Computed values

compound	system	method	remark	result
unpassivated, adsorbate-free Si(001) surface, 2×1	reaction Si3H8(g) → SiH(SiH3)2* + H* (dissociative adsorption) at neighbouring atoms of two dimers in one row (bare Si and bare Si), slab model with a 2.36 nm² lateral cell	transition-state theory on HSE06-D3(BJ)//r2SCAN+rVV10	r2SCAN+rVV10 missed its lab check on barriers; a barrierless path may exist; a state with two lone dangling bonds may have a lower, spin-polarized form	log rate (base 10, s⁻¹ per free site) with the gas at 1 Torr as the initial state, at 400 °C 4.2; log rate (base 10, s⁻¹ per free site) with the gas at 1 Torr as the initial state, at 600 °C 3.4; log rate (base 10, s⁻¹ per free site) with the gas at 1 Torr as the initial state, at 800 °C 3.0; log rate (base 10, s⁻¹ per free site) with the gas at 1 Torr as the initial state, at 1000 °C 2.8; log10(k/s⁻¹) from the adsorbed state at 400 °C 9.0; log10(k/s⁻¹) from the adsorbed state at 600 °C 9.8
silanol-terminated SiO2(101) in the α-cristobalite structure, α_OH = 4.9 OH/nm² (single silanols only)	reaction O-SiMe3* + ZrCl4 → O-ZrCl3* + SiMe3Cl (inhibitor's displacement; following O-H* + SiMe3(NMe2) → O-SiMe3* + HNMe2; the grafted Si is bonded to one O of the surface), slab model with a 1.63 nm² lateral cell	transition-state theory on rev-vdW-DF2//r2SCAN+rVV10	not checked against measurements; a higher saddle may lie on the way	log rate (base 10, s⁻¹ per free site) with the gas at 1 Torr as the initial state, at 100 °C -13.4; log rate (base 10, s⁻¹ per free site) with the gas at 1 Torr as the initial state, at 200 °C -10.7; log rate (base 10, s⁻¹ per free site) with the gas at 1 Torr as the initial state, at 300 °C -9.0; log rate (base 10, s⁻¹ per free site) with the gas at 1 Torr as the initial state, at 400 °C -7.7; log10(k/s⁻¹) from the adsorbed state at 100 °C -11.5; log10(k/s⁻¹) from the adsorbed state at 200 °C -6.8